Calculations on the niobium molybdenum selenide NbMo3Se8 (space group P-6m2) with r2SCAN+rVV10 yield a density of states within about 0.4 eV of the Fermi level of 0.221 states/eV per atom.
With r2SCAN+D3(BJ), we obtain for a 2D form of hafnium zirconium titanium sulfide HfZrTi2S8 (space group C2/m) (1-layer slab) a cleavage energy of 0.38 J/m2.
Calculations on SrTeF6 (space group C2/m) with mBEEF (remark: doubtful: it includes the strain energy of another functional's geometry) yield a formation energy of -2.94 eV/atom.
With r²SCAN, we obtain for a V_P× center (site 1 of 4) in InAl4P4Sb (space group R3m) (40-atom host supercell) a mean outward shift of the defect site's first shell of neighbours of -0.291 Å and a largest shift of a host atom of 0.373 Å.
Calculations on a neutral Ga-on-Rh antisite in CaRhGa3 (space group I4mm) (25-atom cell, from the pure elements) with r²SCAN yield a formation energy of 0.74 eV.
Calculations on the manganese cobalt silicide Mn5Co6Si (space group Immm) with MACE-MPA-0 (machine-learned potential) yield a lowest optical phonon at the zone centre (negative if imaginary) of 114.7 cm⁻¹.
Calculations on La3Pd (space group Cmcm) with r2SCAN+SOC yield a density of states within about 0.4 eV of the Fermi level of 1.274 states/eV per atom.
With PBEsol, we obtain for the lanthanum niobium oxide LaNb2O6 (space group C2/m) a density of states within about 0.2 eV of the Fermi level of 0.087 states/eV per atom.
Calculations on SrPdNiGa5 intermetallic (space group Imm2) with PET-OMat-S (machine-learned potential) (remark: without LO-TO splitting) yield a highest zone-center phonon of 295 cm-1.
Calculations on the vanadium palladium telluride VPdTe4 (space group Cm) with optB86b-vdW yield a magnetic moment of 0.16 μB/atom.
With r²SCAN, we obtain for a V_Ti× center (next to 4 Mo and 10 Ti) in Ti4Mo intermetallic (space group P-1) (30-atom host supercell) a density of states within about 0.4 eV of the Fermi level of 1.284 states/eV per atom.
Calculations on the lanthanum platinum germanide La3Pt2Ge4 (space group C2/m) with HSE06 yield a density of states within about 0.2 eV of the Fermi level of 0.370 states/eV per atom.